Calculations on Au3Cu (P4/mmm) (under +1.5% of biaxial strain in the (001) plane) with PBE yield an a of 4.106 Å.